r²SCAN gives the Au-H pair (Au$_{\mathrm{Si}}$–H$_{\mathrm{i}}$) in diamond cubic Si (Fd$\bar{3}$m) (N↑ − N↓ equivalent to 1 μB at q = -1 and 0 μB at q = -2) (remark: one charge would lose its carrier to a band; this method missed its lab check) a transition level ε(2−/1−) measured from the VBM of 0.82 eV and a transition level ε(2−/1−) measured down from the CBM of -0.05 eV.

DD-r²SCAN gives Hf-site Cr (Cr$_{\mathrm{Hf}}$) in monoclinic HfO$_2$ (most stable geometry for each charge state) (remark: not checked against measurements) an acceptor ionization energy (1−/0) of 1.66 eV, a ∂(ε(0/-1) − E$_{VBM}$)/∂P of 17 meV/GPa and a d[E$_C$ − ε(0/-1)]/dP of -9 meV/GPa.

r²SCAN+rVV10 with HSE06 band edges predicts that Mo-site Al (Al$_{\mathrm{Mo}}$) in 2H-MoSe$_2$ (remark: a charge may not be stable; this method missed its lab check) has a transition level ε(3−/2−) measured from the VBM of 1.33 eV and a transition level ε(3−/2−) measured down from the CBM of 0.06 eV.

DD-r²SCAN gives the Ge-vacancy pair (Ge$_{\mathrm{Zr}}$–V$_{\mathrm{O}}$) in monoclinic ZrO$_2$ (most stable geometry for each charge state) (remark: not checked against measurements) an acceptor ionization energy (1−/0) of 4.52 eV, a ∂(ε(0/-1) − E$_{VBM}$)/∂P of 14 meV/GPa and a d[E$_C$ − ε(0/-1)]/dP of -12 meV/GPa.